First-principles data

At the hybrid DFT (HSE06) level, delafossite LaCuO2 shows a lattice constant a of 3.833 Å, a lattice constant c of 17.08 Å, a density of 5.372 g/cm³ and a mean distance to the nearest neighbour of 1.972 Å. Experimentally, it has a = 3.833, c = 17.092 Å (delafossite).